Q: What does HSE06 give for Cu4ZrTe4 in P-43m?
A: The theoretical min. direct gap is 2.27 eV.

Q: What does r2SCAN+U, with HSE06's ε∞ give for Li$_5$Fe$_3$As$_2$O$_{10}$ in P1?
A: The highest phonon frequency at Γ with the non-analytical term correction is 741 cm^-1 and the zero-frequency birefringence is 0.907.